Calculated properties

TiNbMo$_5$ [#42], ε_[010] = +1%, uniaxial; DFT-r2SCAN; longest distance from Ti to its first shell of neighbours 3.305 Å; mean transverse strain -0.315 %
TiMoAs2 [Pmc21], +2% uniaxial strain along [001]; DFT-r2SCAN; longest distance from Ti to its first shell of neighbours 2.944 Å; mean transverse strain -0.617 %
TiNbGe$_2$Si$_2$ [#5], ε_[010] = -2.4%, uniaxial; DFT-r2SCAN; longest distance from Ti to its first shell of neighbours 3.274 Å; mean transverse strain 0.265 %
Zr$_2$Ti$_3$Ge$_4$ [#14], under 8 GPa; DFT-r2SCAN; longest distance from Ti to its first shell of neighbours 3.208 Å; change in volume -4.958 %
TiNi5 [Cmmm], +1.5% biaxial strain in the (001) plane; DFT-r2SCAN; longest distance from Ti to its first shell of neighbours 2.532 Å; strain normal to the (001) plane -1.849 %
TiAlO3 [Pnma], -3% uniaxial strain along [010]; DFT-r2SCAN; longest distance from Ti to its first shell of neighbours 2.314 Å; mean transverse strain 0.885 %
HfTiNi$_2$Si$_2$ [#38], -1.5% isotropic strain within the (001) plane; DFT-r2SCAN; longest distance from Ti to its first shell of neighbours 2.704 Å; strain normal to the (001) plane 1.884 %
Ti$_4$BC [#74], under 8 GPa; DFT-r2SCAN; longest distance from Ti to its first shell of neighbours 2.146 Å; change in volume -5.418 %
Ti$_2$NbMoSe$_8$ [#8], +0.5% isotropic strain within the (100) plane; rVV10; longest distance from Ti to its first shell of neighbours 2.644 Å; strain normal to the (100) plane -0.369 %
TiRhPtCu [#47], under 3 GPa; DFT-r2SCAN; longest distance from Ti to its first shell of neighbours 2.786 Å; change in volume -1.286 %
Ti$_3$Sn [#63], -3% isotropic strain within the (001) plane; DFT-r2SCAN; longest distance from Ti to its first shell of neighbours 2.970 Å; strain normal to the (001) plane 1.923 %
Ti5Co6Cu [Immm], +1.5% uniaxial strain along [001]; DFT-r2SCAN; longest distance from Ti to its first shell of neighbours 3.028 Å; mean transverse strain -0.602 %
ZrGa2-type TiAl$_2$, under 6 GPa; DFT-r2SCAN; longest distance from Ti to its first shell of neighbours 2.939 Å; change in volume -4.555 %
TiMnV4Mo2 [Pmmn], -1.6% biaxial strain in the (001) plane; DFT-r2SCAN; longest distance from Ti to its first shell of neighbours 3.102 Å; strain normal to the (001) plane 1.788 %
TiSn$_3$S$_4$Se$_4$ [#6], ε_[010] = -1.5%, uniaxial; r2SCAN+rVV10; longest distance from Ti to its first shell of neighbours 2.648 Å; mean transverse strain 0.444 %
ZrTiPd$_2$Si$_4$ [#6], +0.75% isotropic strain within the (001) plane; DFT-r2SCAN; longest distance from Ti to its first shell of neighbours 2.910 Å; strain normal to the (001) plane -1.244 %